We ran HSE06 on r2SCAN geometries on a Ga atom (bonded to 5 O; 3.60 Å from the defect) at an O vacancy (charge +2; the missing O was bonded to 3 Ga; nearest metals Ga at 2.2 Å, Ga at 2.3 Å, Ga at 2.4 Å, Ga at 2.9 Å and Ga at 3.3 Å) in amorphous Ga-Zn oxide (Ga:Zn = 5:1) (remark: such values missed their lab check; a learned potential made the glass) and found that its C_Q(⁷¹Ga) is 10.9 MHz. When beryllia (P63mc) (wurtzite structure, in shear on (0001) along [2-1-10], other stresses relaxed) is calculated with HSE06 on r2SCAN geometries (remark: on a coarse k-mesh that may miss the band edges), the Eg at the highest stress reached with r2SCAN is 8.25 eV. When substitutional Ag on Ru sites at the Σ3 (111)[1-10] STGB in CsCl-structured RuAl (6.49 solute atoms per nm²) is calculated with LAK + Landauer transport (remark: the same calculation in r2SCAN missed its lab check on pure metals' clean boundaries; the solute hardly binds there; the solute's site lies off the boundary plane; may not be converged), the excess specific resistance relative to the clean boundary is 0.49 fΩ m², the specific resistance is 2.02 fΩ m², the R̄ is 73.6 % and the areal Landauer conductance is 0.3654 ×10¹⁵ S/m². When lanthanum on the zirconium site adjacent to niobium on the zirconium site in m-zirconium oxide (charge -1, spin 1/2, about C1 symmetry, nucleus: La with 7 O at 2.27 to 2.45 Å, part of the defect, 3.37 Å from the atom with the most spin) is calculated with HSE (remark: hardly checked against measurements for such a metal; the isotropic part lacks core polarization), the ¹³⁹La isotropic hyperfine coupling constant is 2.47 MHz and the axial component T of the ¹³⁹La A-tensor (A∥ = a_iso + 2T) is 0.59 MHz. We ran PBEsol on r2SCAN geometries on bismuth diffusing by the vacancy mechanism in Ni2Al3 (P-3m1) (on Al's site, paired with a vacancy of Al) (remark: not checked against measurements; the host rearranges differently round the pair and the lone vacancy; in the lowest pair an atom of Ni has filled the Al vacancy and left its own site empty) and found that its Eb(solute–vacancy), with Eb > 0 for attraction is 1.32 eV. We ran r2SCAN ΔSCF on r2SCAN+rVV10 geometries on a Cl atom (bonded to Ta of the surface) of reacted SiH2Cl2 (split into ClH2Si (on O) and Cl (on Ta)) on amorphous Ta2O5 surface at a coverage of 4.7 OH per nm² (coverage 0.79 per nm²) (remark: not checked against measurements; one small patch, and a learned potential made the glass; the surface is metastable, as it has a lower form; other products may be lower) and found that its Cl 2p3/2 binding energy shift relative to Cl bonded to Si in gas-phase SiH2Cl2 is -3.87 eV, its initial-state contribution to the Cl 2p3/2 core-level shift relative to Cl bonded to Si in gas-phase SiH2Cl2 is -2.17 eV and its screening contribution to the Cl 2p3/2 binding energy shift with respect to Cl bound to Si in gaseous SiH2Cl2 is -1.70 eV. We ran r²SCAN on an O atom (bonded to 2 In and 1 Ga; 3.54 Å from the defect) at an O vacancy holding one H (charge -1; as H on metal; the missing O was bonded to 1 In and 2 Ga; nearest metals Ga at 1.3 Å, Ga at 2.0 Å, In at 2.2 Å, Ga at 3.5 Å and Ga at 3.6 Å) in amorphous In-Ga oxide (In:Ga = 1:5) (remark: such values missed their lab check; a learned potential made the glass; metals trap two of the electrons, and in HSE06 such forms are almost never as stable as charge +1) and found that its ¹⁷O QCC (C_Q) is 1.92 MHz and its quadrupole asymmetry parameter η is 0.79. When the gas-phase dissociative electron attachment e⁻ + Te(NH2)(NHtBu) → Te(NHtBu) + NH2⁻ is calculated with ωB97M-V//ωB97X-D3(BJ) (remark: not checked against measurements), the thermochemical threshold at 0 K is 1.57 eV. When the reaction Ru(tmm)(CO)3(g) + HCHO(g) → Ru(s) + CH3CCH(g) + 1/2 C2H2(g) + 4 CO(g) + 3/2 H2(g) (tmm: trimethylenemethane) is calculated with ωB97M(2) with measured sublimation enthalpies (remark: the same calculation in ωB97M-V missed its lab check), the reaction enthalpy at 298 K is 4.18 eV. When off-center F_Ni paired with off-center O_Ni in nickel monoaluminide (Pm-3m) (CsCl type structure, 108-site supercell, 4.70 Å apart, on lattice sites 2.86 Å apart, sharing no host neighbours, F beside 2 Al, O beside 4 Al and 1 Ni) is calculated with r²SCAN, the V_rel(pair) − ΣV_rel(isolated defects) is 0.9 Å3, the maximum host-atom displacement is 0.31 Å, the Bader charge on F is -1.01 e, the minimum F-Al distance is 1.91 Å, the off-centre shift of fluorine relative to its lattice site is 0.79 Å and the Bader charge on O is -1.71 e. When a Si atom (in Cl2HSi; bonded to H and 2 Cl, and to O of the surface) of reacted SiHCl3 (split into Cl2HSi (on O) and Cl (on Al)) on non-crystalline Al2O3 carrying 7.2 fluorine atoms per nm² of surface (coverage 0.90 per nm²) is calculated with r2SCAN on r2SCAN+rVV10 geometries (remark: one small patch, and a learned potential made the glass; the surface is metastable, as it has a lower form; other products may be lower), the net Bader charge of the silicon atom in the ground state is 2.92 e, the QTAIM charge of Si in the presence of the core hole, including the hole's charge is 2.46 e and the change in adsorbate Bader electron population from the ground state to the core-hole state (overestimates electron transfer) is 0.29. We ran r²SCAN on Co substitution for Al at the Al-terminated θ-CuAl2(001) ∥ N-terminated WC-type TaN(0001) CSL interface (substituting for Al 2.5 Å from the interface plane, one solute atom per 1.08 nm², matched at 3:15 surface cells, rotated by 15°, TaN strained by 0.1% and -3.7%) (remark: not checked against measurements; an idealized interface, with no sites tried inside the TaN) and found that its solute segregation energy, referenced to a substitutional site in bulk CuAl2 (negative values favour segregation) is -0.65 eV. When the reaction WOCl4(g) + CH3OH(g) → W(s) + CO(g) + 1/2 O2(g) + 4 HCl(g) is calculated with ωB97M-V with measured sublimation enthalpies (remark: this method missed its lab check), the reaction enthalpy at 298 K is 3.61 eV. When the first intermediate in the aqueous cleavage of the B-O bond of B(OH)F-OSi(OH)3 (a cluster model of borosilicate glass) by HF2⁻ with NH4⁺ (3 further explicit waters, etchant at 1 mol/L, its parts already together, associative path; at this point: adduct) is calculated with B3LYP-D4/C-PCM, the B–O distance to the leaving group is 1.439 Å. We ran BEEF-vdW on rev-vdW-DF2 geometries on an ordered monolayer of the silanetriol C10H7F17O3Si (O-H* + R-Si(OH)3 → O-Si(OH)2R* + H2O, R = 1H,1H,2H,2H-perfluorodecyl) on hydroxylated wurtzite ZnO(0001), with 5.6 bridging OH per nm² (2.77 molecules per nm², 1 per cell) (remark: not checked against measurements; the polar slab has an unscreened field; the silanes aren't cross-linked; protons moved, so the layer isn't quite the equation's product; includes a rearrangement of the surface) and found that its reaction energy per molecule relative to the uncoated surface and gas-phase molecules (negative = favorable) is -2.34 eV. When gas-phase loss of THF from WF6(thf) (thf: tetrahydrofuran) is calculated with r2SCAN-D4//ωB97X-D3(BJ) (remark: not checked against measurements), the bond dissociation energy at 0 K is 0.25 eV.